{"compound": "orthorhombic BiCu2Rb4Sb", "space_group": "Amm2", "method": "r2SCAN+rVV10", "CBM effective mass [mₑ]": 0.29}
{"compound": "hexagonal Ba4Ga5", "space_group": "P63/mmc", "method": "r²SCAN", "ε2^inter(0.5 eV)": 38, "ε2^inter(0.75 eV)": 33, "ε2^inter(1 eV)": 23, "ε2^inter(1.25 eV)": 25, "ε2^inter(1.5 eV)": 24, "ε2^inter(2 eV)": 23}
{"compound": "monoclinic PbUO4 (lead uranate)", "space_group": "C2/c", "method": "r²SCAN", "mean atoms-in-molecules (AIM) basin volume for Pb [Å^3]": 23.5, "mean atoms-in-molecules (AIM) basin volume for U [Å^3]": 14.4, "mean atoms-in-molecules (AIM) basin volume for O [Å^3]": 14.8}
{"compound": "trigonal BaCuF6Li", "space_group": "P312", "method": "r²SCAN", "maximum spin moment within an atomic sphere [Bohr magnetons]": 1.22}
{"compound": "hexagonal Co2SnZr", "space_group": "P63/mmc", "method": "r²SCAN", "electric field gradient Vzz at Co [×10²¹ V/m²]": -1.19, "(Vxx − Vyy)/Vzz at the Co site": 0.27, "abs(CQ) for Co [MHz]": 12.1, "highest Co NQR frequency [MHz]": 2.57, "electric field gradient Vzz at Zr [×10²¹ V/m²]": -1.98, "(Vxx − Vyy)/Vzz at the Zr site": 0.25}
{"compound": "tetragonal Nb2Rh3Zn", "space_group": "P4/mmm", "method": "r²SCAN", "Nb-4d N(EF) per eV per Nb atom": 1.14, "Rh-4d N(EF) per eV per Rh atom": 0.49, "Zn-3d N(EF) per eV per Zn atom": 0.014}
{"compound": "tetragonal Mg3Pt4Zr", "space_group": "P4/mmm", "method": "r²SCAN", "plasma energy ħω_p [eV]": 4.94, "RMS Fermi velocity [×10⁵ m/s]": 6.98, "ρ·λ [×10⁻¹⁶ Ω m²]": 15.3, "smallest principal plasma frequency [eV]": 4.64, "largest principal plasma frequency [eV]": 5.50, "ρλ product along the best axis [×10⁻¹⁶ Ω m²]": 14.5}
{"compound": "tetragonal Cs3Ga4In5", "space_group": "I-4m2", "method": "r²SCAN", "energy separation between the two highest valence bands [eV]": 0.27}
{"compound": "orthorhombic Ga6Sr5", "space_group": "Cmmm", "method": "r²SCAN", "ρ × λ (worst axis) [×10⁻¹⁶ Ω m²]": 80.1}
{"compound": "La6Sb5As", "space_group": "C2/m", "method": "HSE06", "calculated E_gap with SO coupling [eV]": 0.00}
{"compound": "K2Mg2PoO6", "space_group": "C2/m", "method": "r²SCAN", "abs(CQ) for Mg [MHz]": 4.86, "highest Mg NQR frequency [MHz]": 1.43, "electric field gradient Vzz at Po [×10²¹ V/m²]": 9.97, "(Vxx − Vyy)/Vzz at the Po site": 0.11}
{"compound": "monoclinic K2O6PuTl3", "space_group": "C2/m", "method": "r2SCAN shifted to the HSE06 gap", "calculated onset–gap separation (E_onset − E_gap) [eV]": 0.39, "threshold energy for direct absorption of 10 per micrometer [eV]": 2.99, "optical absorption coefficient for vertical transitions at a wavelength of 589 nm [per μm]": 0.00, "ideal solar cell efficiency η (thickness L = 0.5 μm, direct absorption) [%]": 11.8}
{"compound": "monoclinic Bi3Ca2Pd2", "space_group": "C2/m", "method": "r2SCAN+rVV10", "N(EF) including spin-orbit coupling [per eV per atom]": 0.44}
{"compound": "tetragonal Ba4Ir", "space_group": "I41/amd", "method": "r²SCAN", "Ir local moment [Bohr magnetons]": 0.04}
{"compound": "C17H21NO", "space_group": "P-1", "method": "r2SCAN+rVV10", "me* (DOS) [mₑ]": 3.2, "effective density of states at the conduction band edge at 300 K [cm⁻³]": 1.4e+20, "energy separation to the next conduction band [eV]": 0.03, "mh* [mₑ]": 3.3, "valence band DOS mass [mₑ]": 4.4, "effective density of states for holes at T = 300 K [cm⁻³]": 2.3e+20}
{"compound": "triclinic Cl8RbTlZn2", "space_group": "P-1", "method": "r2SCAN+rVV10", "mean atoms-in-molecules (AIM) basin volume for Rb [Å^3]": 28.1, "mean atoms-in-molecules (AIM) basin volume for Tl [Å^3]": 18.7, "mean atoms-in-molecules (AIM) basin volume for Zn [Å^3]": 12.4, "mean atoms-in-molecules (AIM) basin volume for Cl [Å^3]": 31.4}